Computed values

Crystal & Case & Theory & Remark & Result \\
\hline
bare Ru(0001) & reaction C8H20NSi* → CH2* + C7H18NSi* at a full inhibitor layer of (tert-butyl)(dimethylamino)dimethylsilane (bound by SiMe2(tBu)(NMe2) → SiC8H20N* + ½ H2; 1.9 per nm²), 1.57 nm² cell & transition-state theory on optB88-vdW//r2SCAN+rVV10 & r2SCAN+rVV10 missed its lab check on layers' densities and losses; faster ways of decomposing weren't searched; other bonds change too; the product can fall back, so it assumes a further step that takes 1 s; the products may lie far above their lowest places; with estimated vibrations & log10 of the net rate per site in s⁻¹ at 150 °C, ignoring competing reactions -4.1; log10 of the net rate per site in s⁻¹ at 250 °C, ignoring competing reactions -3.4; log10 of the net rate per site in s⁻¹ at 350 °C, ignoring competing reactions -2.9; log10 of the net rate per site in s⁻¹ at 450 °C, ignoring competing reactions -2.6 \\
amorphous HfO$_{2}$ surface bearing 6.7 OH groups per nm² & tris(acetylacetonato)ruthenium adsorbed, 2.39 nm² supercell & optB88-vdW//r2SCAN+rVV10 & not checked against measurements; one patch of a glass that a learned potential made & ΔE$_{ads}$ for the molecularly adsorbed state (negative = stable) -1.68 eV \\
bare Cu(111) & reaction [C6H5S]* + Ru(tmm)(CO)3 → [C6H5S]Ru(tmm)(CO)2* + CO (Ru(tmm)(CO)3 = tricarbonyl(trimethylenemethane)ruthenium) at a full inhibitor layer of benzenethiol (bound by PhSH → C6H5S* + ½ H2; 5.4 per nm²), 1.48 nm² cell, gas at 10 Pa & transition-state theory on rev-vdW-DF2//r2SCAN+rVV10 & not checked against measurements; from a constrained structure, not a true saddle; the final products' energy is unknown; with estimated vibrations & log10 of the net rate per site in s⁻¹ at 150 °C, ignoring competing reactions -112.9; log10 of the net rate per site in s⁻¹ at 250 °C, ignoring competing reactions -91.5; log10 of the net rate per site in s⁻¹ at 350 °C, ignoring competing reactions -77.0 \\
clean CoSi$_{2}$(111) surface with Si-Co-Si trilayer termination & reaction Ru(tmm)(CO)3 → Ru(tmm)(CO)2* + CO* (Ru(tmm)(CO)3 = tricarbonyl(trimethylenemethane)ruthenium) at a full inhibitor layer of (dimethylamino)trimethylsilane (bound by SiMe3(NMe2) → SiC5H14N* + H*; 2.7 per nm²), less one molecule per cell,, 10 Pa gas pressure, 1.10 nm² cell & transition-state theory on r2SCAN+rVV10 & not checked against measurements; from a constrained structure, not a true saddle; the top may be a constrained point on the way into the layer; with estimated vibrations & Arrhenius activation energy at 250 °C, relative to the adsorbed state 1.07 eV; log10 of the forward prefactor in s⁻¹ at 250 °C, with the adsorbed state as the initial state 12.1; log10 of the first-order rate constant for reaction of the adsorbed species, in s⁻¹, at 250 °C 1.8; log10 of the reverse rate constant in s⁻¹ at 250 °C -8.4; decadic logarithm of the reaction probability per incident molecule at 250 °C -10.1 \\
bare Cu(111) vs. methylated amorphous SiO$_{2}$ standing in for SiOCH, σ(Si-CH$_{3}$) = 2.8 nm⁻², σ(OH) = 1.4 nm⁻² & initial uptake of dicarbonyl(cyclopentadienyl)cobalt with no inhibitor, at 10 Pa precursor & transition-state theory on r2SCAN+rVV10 (no better than guessing on published processes) & this method missed its lab check on sticking probabilities; first steps on ideal surfaces, not a film's selectivity; one patch of a glass that a learned potential made; the slab may have a lower form; this approach missed its lab check on selectivity; uptake on Cu(111) may be too high & log10 of the uptake selectivity for Cu(111) over SiOCH (ratio of rates) at 150 °C 19.3 \\
pristine (100) surface of TiN & reaction [C5H8N]* + Ru(tmm)(CO)3 → [C5H8N]Ru(tmm)(CO)2* + CO (Ru(tmm)(CO)3 = tricarbonyl(trimethylenemethane)ruthenium) at a full inhibitor layer of pentanenitrile (bound by BuCN → C5H8N* + ½ H2; 2.8 per nm²), less one molecule per cell,, 1.78 nm² supercell & r2SCAN+rVV10 & not checked against measurements; a higher saddle may lie on the way; an unconfirmed saddle & apparent barrier (transition state vs. separated reactants) 1.01 eV; reaction barrier from the adsorbed state 2.41 eV \\
Ge(100)-(2×1), with one H on each dimer atom & reaction Ge-H* + HfCl4 → Ge-Cl* + HfHCl3, 1.28 nm² cell, gas at 10 Pa & transition-state theory on r2SCAN+rVV10 & this method missed its lab check on sticking probabilities & Arrhenius activation energy at 250 °C, relative to the adsorbed state 1.22 eV; log10 of the forward prefactor in s⁻¹ at 250 °C, with the adsorbed state as the initial state 12.2; log10 of the first-order rate constant for reaction of the adsorbed species, in s⁻¹, at 250 °C 0.4; log10 of the reverse rate constant in s⁻¹ at 250 °C 11.0; decadic logarithm of the reaction probability per incident molecule at 250 °C -12.0 \\
Si$_{0.5}$Ge$_{0.5}$(100) whose mixed Si-Ge dimers bear OH on Si and H on Ge, on alternating sides of the row & reaction O-H* + HfCl4 → O-HfCl3* + HCl, 10 Pa gas pressure, 1.22 nm² cell & transition-state theory on optB88-vdW//r2SCAN+rVV10 & r2SCAN+rVV10 missed its lab check on sticking probabilities; one random arrangement of the alloy & Arrhenius activation energy at 250 °C, relative to the adsorbed state 0.56 eV; log10 of the first-order rate constant for reaction of the adsorbed species, in s⁻¹, at 250 °C 7.5; log10 of the reverse rate constant in s⁻¹ at 250 °C 9.0; decadic logarithm of the reaction probability per incident molecule at 250 °C 0.0 \\
bare Mo(110) surface & reaction MoF6 → MoF4* + F* + F* at a full inhibitor layer of butylphosphonic acid (bound by BuPO3H2 → PC4H10O3* + ½ H2; 5.9 per nm²), 10 Pa gas pressure, 1.54 nm² cell & transition-state theory on optB88-vdW//r2SCAN+rVV10 & not checked against measurements; a higher saddle may lie on the way; an inhibitor lifts off the surface, over an unknown barrier; each molecule is taken to wait as the bound ion; from a constrained structure, not a true saddle; includes a rearrangement of the surface; the adsorbed precursor is ionized, so this holds only at about one per cell; the inhibitors move aside, over an unknown barrier; the product can fall back, so it assumes a further step that takes 1 s; the top may be a constrained point on the way into the layer; with estimated vibrations & log10 of the net rate per site in s⁻¹ at 250 °C, ignoring competing reactions -31.9; log10 of the net rate per site in s⁻¹ at 400 °C, ignoring competing reactions -26.3; log10 of the net rate per site in s⁻¹ at 550 °C, ignoring competing reactions -23.7 \\
wurtzite CoO(0001) with 5.7 bridging OH per nm² (a model of native cobalt oxide) & reaction RuCpEt(CO)2 → C9H9O2Ru* + H* (by C-H scission; RuCpEt(CO)2 = dicarbonyl(cyclopentadienyl)(ethyl)ruthenium), 1.40 nm² supercell & rev-vdW-DF2//r2SCAN+rVV10 & r2SCAN+rVV10 missed its lab check on barriers; a lower path may exist; this method nearly closes the oxide's gap & reaction barrier from the adsorbed state 1.16 eV; apparent barrier (transition state vs. separated reactants) 0.63 eV \\
amorphous SiO$_{2}$ surface bearing 4.1 OH groups per nm² & reaction Ru(tmm)(CO)3 → Ru(tmm)(CO)2* + CO (Ru(tmm)(CO)3 = tricarbonyl(trimethylenemethane)ruthenium) at a full inhibitor layer of (dimethylamino)dimethyl(3,3,3-trifluoropropyl)silane (bound by SiMe2(C2H4CF3)(NMe2) + H* → SiC5H10F3* + C2H7N; 2.1 per nm²), less one molecule per cell,, 1.45 nm² supercell & ωB97M-V//r2SCAN+rVV10 & not checked against measurements; one patch of a glass that a learned potential made; the slab has a lower form & apparent barrier (transition state vs. separated reactants) 0.92 eV; reaction barrier from the adsorbed state 1.67 eV; shift of the transition-state energy by the inhibitor, inhibited less uninhibited surface, each at its best site 0.08 eV; ΔE$_{rxn}$ (separated reactants → adsorbed products) 0.62 eV; reaction energy between isolated reactants and isolated products 0.72 eV \\
bare W(110) surface & reaction HfCl4 → HfCl3* + Cl* at a full inhibitor layer of FC6H4NH2 (bound by FC6H4NH2 → C6H5NF* + ½ H2; 2.7 per nm²), less one molecule per cell,, 1.48 nm² supercell & optB88-vdW//r2SCAN+rVV10 & not checked against measurements; from a constrained structure, not a true saddle & apparent barrier (transition state vs. separated reactants) -2.87 eV; shift of the transition-state energy by the inhibitor, inhibited less uninhibited surface, each at its best site -0.43 eV \\
bare Pt(111) surface & reaction [C5H4N]* + Ru(tmm)(CO)3 → [C5H4N]Ru(tmm)(CO)2* + CO (Ru(tmm)(CO)3 = tricarbonyl(trimethylenemethane)ruthenium) at a full inhibitor layer of pyridine (bound by pyridine → C5H4N* + ½ H2; 4.2 per nm²), 10 Pa gas pressure, 1.67 nm² cell & transition-state theory on rev-vdW-DF2//r2SCAN+rVV10 & not checked against measurements; a structure isn't fully relaxed; from a constrained structure, not a true saddle; other bonds change too; the final products' energy is unknown; the top may be a constrained point on the way into the layer; with estimated vibrations & log10 of the net rate per site in s⁻¹ at 150 °C, ignoring competing reactions -32.4; log10 of the net rate per site in s⁻¹ at 250 °C, ignoring competing reactions -26.6; log10 of the net rate per site in s⁻¹ at 350 °C, ignoring competing reactions -22.6 \\
amorphous Al2O3 with 7.2 OH per nm² & reaction [C5H7O2]* + Hf(NMe2)4 → NMe2* + [C5H7O2]Hf(NMe2)3* (Hf(NMe2)4 = tetrakis(dimethylamido)hafnium) at a full inhibitor layer of acetylacetone (enol) (bound by Hacac + OH* → C5H7O2* + H2O; 3.6 per nm²), 1.11 nm² cell & ωB97M-V//r2SCAN+rVV10 & not checked against measurements; from a constrained structure, not a true saddle; one patch of a glass that a learned potential made; the slab has a lower form; the top may be a constrained point on the way into the layer & apparent barrier (transition state vs. separated reactants) 1.29 eV \\
amorphous MoO3 with 4.1 OH per nm² (a model of molybdenum's native oxide) & reaction O-H* + Hf(NMe2)4 → O-Hf(NMe2)3* + HNMe2 (Hf(NMe2)4 = tetrakis(dimethylamido)hafnium) at a full inhibitor layer of bis(dimethylamino)dimethylsilane (bound by SiMe2(NMe2)2 + H* → SiC4H12N* + C2H7N; 2.0 per nm²), less one molecule per cell,, 1.46 nm² cell, gas at 10 Pa & transition-state theory on HSE06-D3(BJ)//r2SCAN+rVV10 & not checked against measurements; its electronic state is in doubt; one patch of a glass that a learned potential made; with estimated vibrations & k$_{B}$ T² d ln k$_{des}$/dT for the gaseous product at 250 °C 0.99 eV; log10 k$_{des}$ (k$_{des}$ in s⁻¹) for the gaseous product at 250 °C 9.2 \\
bare NiAl(110) & reaction [C4H9S]* + MoCl5 → Cl* + [C4H9S]MoCl4 at a full inhibitor layer of butanethiol (bound by BuSH → C4H9S* + ½ H2; 6.5 per nm²), 0.92 nm² cell & r2SCAN+rVV10 & not checked against measurements; an inhibitor lifts off the surface, over an unknown barrier; from a constrained structure, not a true saddle; includes a rearrangement of the surface; the top is only an upper limit; the top may be a constrained point on the way into the layer & apparent barrier (transition state vs. separated reactants) 1.10 eV \\